Crystal  Theory  Remark  Thermochemical reaction threshold ΔE(0 K) [eV]
electron ionization of gaseous ClO with loss of a neutral chlorine atom to leave O⁺ + 2e⁻  r2SCAN-D4//ωB97X-D3(BJ)  not checked against measurements  16.64